Simulation summary

CoO in P63mc; TASK (remark: not the ground state); magnetization M: 1.50 μB per atom